First-principles data

| Formula | Symmetry | Theory | Formation energy [eV/atom] |
|---|---|---|---|
| CuFeHf2O6 | P21/c | r2SCAN+U | -2.80 |